First-principles data

Formula; System; Functional; Remark; Initial-state In 1s core-level binding energy shift relative to the In average in the defect-free film [eV]; Defect-induced initial-state shift in the In 1s binding energy of the same atom [eV]
a-InGaZnO4 at a low density of 5.53 g/cm³; "In atom (bonded to 5 O and 1 H; to 5 O without the defect; 2.06 Å from the defect) at interstitial H (charge -1; as H on metal; nearest metals In at 1.8 Å, In at 2.1 Å, Zn at 2.9 Å, In at 3.4 Å and In at 3.5 Å)"; r²SCAN; "not checked against measurements; a learned potential made the glass; usually not the lowest form at this charge; without the cell's charged background, about 0.2 eV higher per unit of positive charge; with the core hole its sign may differ"; -0.42; -0.18